With DFT-r2SCAN, we obtain for BaCoN3 (C2/m, no. 12) (at 300 K) a κL along a in a single 100 nm grain of 1.9 W/m-K and a grain-interior phonon thermal conductivity parallel to b at 100 nm grain size of 1.0 W/m-K.
Calculations on NbP4O12 (C2/c) (at 600 K) with DFT-r2SCAN yield a κL along a in a single 100 nm grain of 1.8 W/m-K, a grain-interior phonon thermal conductivity parallel to b at 100 nm grain size of 1.3 W/m-K and a c-axis lattice thermal conductivity of a single 100 nm grain of 1.2 W/m-K.
Calculations on FeH2P2O7 (C2/c, no. 15) (at 300 K) with r2SCAN+U yield a κL along a in a single 100 nm grain of 3.2 W/m-K, a grain-interior phonon thermal conductivity parallel to b at 100 nm grain size of 3.0 W/m-K and a c-axis lattice thermal conductivity of a single 100 nm grain of 2.7 W/m-K.
Calculations on RbLu(SO4)2 (P2/c, no. 13) (at 600 K) with DFT-r2SCAN yield a grain-interior phonon thermal conductivity parallel to b at 100 nm grain size of 1.1 W/m-K.
Calculations on Cr2(SO4)3 (R-3, no. 148) (at 600 K) with r2SCAN+U yield a κL along a in a single 100 nm grain of 1.6 W/m-K, a grain-interior phonon thermal conductivity parallel to b at 100 nm grain size of 1.6 W/m-K and a c-axis lattice thermal conductivity of a single 100 nm grain of 1.7 W/m-K.
With DFT-r2SCAN, we obtain for Ca2Mg(CO3)3 (P31c, no. 159) (at 300 K) a κL along a in a single 100 nm grain of 2.5 W/m-K, a grain-interior phonon thermal conductivity parallel to b at 100 nm grain size of 2.5 W/m-K and a c-axis lattice thermal conductivity of a single 100 nm grain of 2.2 W/m-K.
Calculations on AgRu2(P2O7)2 (P-1, no. 2) (at 300 K) with DFT-r2SCAN yield a grain-interior phonon thermal conductivity parallel to b at 100 nm grain size of 1.7 W/m-K.
With r2SCAN+U, we obtain for NaFeMo2O8 (C2/c, no. 15) (at 300 K) a κL along a in a single 100 nm grain of 1.9 W/m-K and a grain-interior phonon thermal conductivity parallel to b at 100 nm grain size of 1.3 W/m-K.
With DFT-r2SCAN, we obtain for BaHf4(PO4)6 (R-3, no. 148) (at 300 K) a κL along a in a single 100 nm grain of 1.1 W/m-K and a grain-interior phonon thermal conductivity parallel to b at 100 nm grain size of 1.1 W/m-K.
Calculations on CsK2Sc(PO4)2 (P-3m1, no. 164) (at 300 K) with DFT-r2SCAN yield a κL along a in a single 100 nm grain of 1.8 W/m-K, a grain-interior phonon thermal conductivity parallel to b at 100 nm grain size of 1.8 W/m-K and a c-axis lattice thermal conductivity of a single 100 nm grain of 0.88 W/m-K.
Calculations on CoCN2 (P63/mmc) (at 300 K) with DFT-r2SCAN yield a κL along a in a single 100 nm grain of 6.8 W/m-K, a grain-interior phonon thermal conductivity parallel to b at 100 nm grain size of 6.8 W/m-K and a c-axis lattice thermal conductivity of a single 100 nm grain of 8.3 W/m-K.
Calculations on U2(C2O4)F6·2H2O (C2/c, no. 15) (at 300 K) with r2SCAN+U yield a grain-interior phonon thermal conductivity parallel to b at 100 nm grain size of 1.2 W/m-K.